DFT results

compound	space group	case	method	remark	¹⁷O isotropic hyperfine coupling constant [MHz]	anisotropic ¹⁷O hyperfine coupling constant b (A∥ = a + 2b) [MHz]
alpha-quartz SiO2	P3221	Mg on Si's site next to a vacancy of O, charge +1, spin 1/2, about C1 symmetry, nucleus: O with 1 Si at 1.57 Å and 1 Mg at 1.80 Å, 2.82 Å from the atom with the most spin	r2SCAN on HSE06 geometries	HSE06, which gave the structure, may spread the hole too far; in a test radical the isotropic part was over 25% off the all-electron value	-19.7	-17.2